Simulation summary

| Compound | Case | Theory | Remark | Result |
|---|---|---|---|---|
| the reaction Ir(EtCp)(chd)* → Ir(EtCp)* + chd* on Ir(211) precovered with 1.6 (EtCp) per nm² | 1.82 nm² cell, chd: 1,3-cyclohexadiene | RPBE//rev-vdW-DF2 | an adsorbate's ring lies on the surface, and has nearly left its metal; the reactant is unbound in this method, so this means little | activation energy from the adsorbed reactant 0.35 eV |
| the reaction MoCp2Cl2* → MoCpCl2* + (Cp)* on Mo(110) precovered with 14.3 Al per nm² | 1.75 nm² cell | RPBE//rev-vdW-DF2 | only an estimate, as no saddle converged | activation energy from the adsorbed reactant 0.95 eV; TS energy vs. gas-phase reactant 0.61 eV |
| the reaction RhCl* → Rh* + Cl* on Rh(100) | - | RPBE//rev-vdW-DF2 | - | activation energy from the adsorbed reactant 0.41 eV |
| reaction Ta((CH3)3CN)(N(CH3)2)2* → Ta((CH3)3CN)(N(CH3)2)* + N(CH3)2* on N-terminated ε-TaN(10-11) | - | RPBE//rev-vdW-DF2 | - | activation energy from the adsorbed reactant 0.65 eV |
| reaction Al(N(CH3)2)3* → Al(N(CH3)2)2* + N(CH3)2* on Al/Ni-terminated NiAl(110) precovered with 1.2 iPr-amd per nm² | 1.64 nm² cell, iPr-amd: N,N'-diisopropylacetamidinate | rev-vdW-DF2 | this method missed its lab check on clean surfaces' barriers | activation energy from the adsorbed reactant 0.82 eV; transition-state destabilization relative to the clean surface, both energies referenced to the gas (positive = less stable) 1.05 eV |
| conversion of adsorbed (CH₃)₂NNH₂ to adsorbed CH₃N(CH₂)NH₂ plus adsorbed hydrogen on Ru(0001) covered beforehand by 1.3 DMPD per nm² | 1.59 nm² cell, dmpd: 2,4-dimethylpentadienyl | rev-vdW-DF2 | this method missed its lab check on clean surfaces' barriers | activation energy from the adsorbed reactant 0.64 eV |
| reaction AlH2(N(CH3)2)* → AlH2* + N(CH3)2* on Al-terminated D023-ZrAl3(110) | - | r2SCAN+rVV10//rev-vdW-DF2 | the same calculation in rev-vdW-DF2 missed its lab check | activation energy from the adsorbed reactant 0.86 eV; TS energy vs. gas-phase reactant -1.91 eV |
| dissociation of adsorbed CH₃C(C)CH₂ into adsorbed CH₃C(C)CH and H on the Al/Ru-terminated RuAl(110) surface | - | rev-vdW-DF2 | this method missed its lab check | activation energy from the adsorbed reactant 0.58 eV |
| reaction C2* → 2 C* on Mo/Si-terminated tetragonal MoSi2(110) | - | RPBE//rev-vdW-DF2 | a much lower path may exist | activation energy from the adsorbed reactant 2.27 eV |
| reaction Co(acac)3* → Co(acac)2* + acac* on Co/Si-terminated CoSi2(110) | acac: acetylacetonate | r2SCAN+rVV10//rev-vdW-DF2 | the same calculation in rev-vdW-DF2 missed its lab check; DFT didn't follow the whole path | activation energy from the adsorbed reactant 0.64 eV; TS energy vs. gas-phase reactant -1.89 eV |
| reaction CH3* → CH2* + H* on Si-terminated NiSi2(111) precovered with 3.5 CH3 per nm² | lateral cell area: 1.15 nm² | optB88-vdW//rev-vdW-DF2 | the same calculation in rev-vdW-DF2 missed its lab check on clean surfaces' barriers | activation energy from the adsorbed reactant 1.74 eV; reverse activation energy relative to the separately adsorbed products 0.86 eV; transition-state destabilization relative to the clean surface, both energies referenced to the gas (positive = less stable) -0.03 eV |
| the reaction Hf(N(CH3)2)2(Cp)* → Hf(N(CH3)2)2* + (Cp)* on Si-terminated HfSi(210) (axes b < c < a) | - | optB88-vdW//rev-vdW-DF2 | the same calculation in rev-vdW-DF2 missed its lab check; DFT didn't follow the whole path | activation energy from the adsorbed reactant 1.40 eV |
| Si₂H₆* → SiH₃SiH₂* + H* step on Si-terminated Mo₃Si(110) at a CO precoverage of 3.0 nm⁻² | lateral cell area: 1.35 nm² | rev-vdW-DF2 | this method missed its lab check on clean surfaces' barriers; an adsorbate has partly split; the saddle has no imaginary mode on a rigid slab | activation energy from the adsorbed reactant 0.07 eV; reverse activation energy relative to the separately adsorbed products 0.48 eV |
| CH₂NH₂(ads) → CH₂NH(ads) + H(ads) on the Pt(111) surface | - | optB88-vdW//rev-vdW-DF2 | the same calculation in rev-vdW-DF2 missed its lab check | activation energy from the adsorbed reactant 1.30 eV |
| dissociation of adsorbed AlH(CH₃)₂Cl into adsorbed AlH(CH₃)Cl and CH₃ on the (101) surface of θ-CuAl₂, Al/Cu-terminated | - | r2SCAN+rVV10//rev-vdW-DF2 | the same calculation in rev-vdW-DF2 missed its lab check; a bond is so stretched that an adsorbate may be little more than its pieces; the barrier may be far too high, as the path may not begin at the reactant's lowest pose | activation energy from the adsorbed reactant 1.06 eV |
| AlHF₂* → AlHF* + F* on the Al-terminated Ni₂Al₃(101̄1) surface | - | RPBE//rev-vdW-DF2 | - | activation energy from the adsorbed reactant 0.48 eV; TS energy vs. gas-phase reactant -1.34 eV |
| Ti(CH₃)Cl₃* → TiCl₃* + CH₃* on C54-TiSi₂(111) (Si-terminated) with 10.3 Cl/nm² preadsorbed | lateral cell area: 1.36 nm² | RPBE//rev-vdW-DF2 | the surface itself rearranges; the layer rearranges into a lower form than its reference; it may split as it lands; the layer has a lower arrangement that the search missed; counts from the reactant's rearranged layer; may include a further rebuilding of the surface; the reactant is unbound in this method, so this means little | activation energy from the adsorbed reactant 1.28 eV |
| reaction NiCp(NO)* → Ni(Cp)* + NO* on Ni-terminated δ-Ni2Si(100) (axes b < a < c) precovered with 2.9 N(CH3)2 per nm² | lateral cell area: 1.05 nm² | optB88-vdW//rev-vdW-DF2 | the same calculation in rev-vdW-DF2 missed its lab check on clean surfaces' barriers; the layer rearranges into a higher form than its reference, and a lower one may exist; an adsorbate's ring lies on the surface, and has nearly left its metal; the barrier may be too high, as the path starts above the reactants' lowest state | activation energy from the adsorbed reactant 0.70 eV |
| SiBr₄* → SiBr₃* + Br* on the Si-terminated Mo₅Si₃(110) surface | - | r2SCAN+rVV10//rev-vdW-DF2 | the same calculation in rev-vdW-DF2 missed its lab check | activation energy from the adsorbed reactant 0.44 eV; TS energy vs. gas-phase reactant -0.09 eV |